BiMn2VO7 in Cm | PBE0 | magnetic moment per atom: 0.73 μB/atom
B3 aluminum arsenide | WC (remark: doubtful: it includes the strain energy of another functional's geometry) | formation enthalpy: -0.46 eV per atom [observed: formation enthalpy = -116.3 kJ/mol (cubic, 298 K)]